Sc on the Si site paired with vanadium on the Si site in 4H-CSi (4H polytype, charge +1, spin 1/2, on the quasi-cubic site of Si and the quasi-cubic site of Si, about C1 symmetry, nucleus: Si with 4 C at 1.86 to 1.88 Å, 1.86 Å from the atom with the most spin) was studied in PBEsol on HSE06 geometries (remark: the isotropic part lacks core polarization), where its isotropic part of the ²⁹Si hyperfine tensor equals 14.8 MHz and its silicon-29 dipolar hyperfine coupling constant (A∥ − A_iso)/2 equals -1.06 MHz.

Within DD-PBE0 on HSE06 geometries, substitutional In paired with substitutional S in diamond cubic Si (charge 0, spin 1/2, about C3v symmetry, nucleus: Si with 4 Si at 2.35 to 2.37 Å, 3.76 Å from the atom with the most spin, mean of 6 alike) (remark: probably depends on the cell's size; the isotropic part lacks core polarization) is found to have an isotropic part of the ²⁹Si hyperfine tensor of -17.8 MHz and a silicon-29 dipolar hyperfine coupling constant (A∥ − A_iso)/2 of -0.91 MHz.

Vanadium on the Si site in β-N4Si3 in #176 (charge -2, spin 3/2, about Cs symmetry, nucleus: Si with 4 N at 1.64 to 1.77 Å, 2.98 Å from the atom with the most spin) was studied in HSE06 (remark: the isotropic part lacks core polarization), where its isotropic part of the ²⁹Si hyperfine tensor equals -7.36 MHz and its silicon-29 dipolar hyperfine coupling constant (A∥ − A_iso)/2 equals -0.50 MHz.

Cd on the Si site in low quartz (O2Si) (charge -1, spin 1/2, about C1 symmetry, nucleus: Si with 4 O at 1.60 to 1.62 Å, 3.51 Å from the atom with the most spin) was studied in DD-PBE0 on HSE06 geometries (remark: the isotropic part lacks core polarization), where its isotropic part of the ²⁹Si hyperfine tensor equals 1.75 MHz and its silicon-29 dipolar hyperfine coupling constant (A∥ − A_iso)/2 equals -0.39 MHz.